Formula & Symmetry & System & Functional & Nearest-neighbor Au–O distance (6 O atoms) [Å] & Stretching force constant between gold and each of its 6 nearest oxygen atoms [eV/Å²] \\
\hline
bixbyite In2O3 & Ia-3 & Au on In's site, S6-symmetric In site, charge +2 & HSE06 & 2.01 & 12.3 \\
magnesia & Fm3̄m, #225 & Au_Mg defect, defect charge of -1 & PBEsol & 2.31 & 4.6 \\